HSE06 predicts that SrTiF6 in Fm-3m (on the lattice of SrSnF6) has a computed energy gap of 7.01 eV.

sX-LDA gives NiRhF6 in R-3, no. 148 (biaxially strained by -2.4% in the (0001) plane) a largest local spin magnetic moment μ_spin of 1.845 μB.

HSE12s predicts that Cd3BiClI2 in Pm, no. 6 has a computed energy gap of 0.64 eV.

HSE06 predicts that Y3NiLi2Al3 in P-62m has a total magnetic moment per atom of 0.19 Bohr magnetons per atom.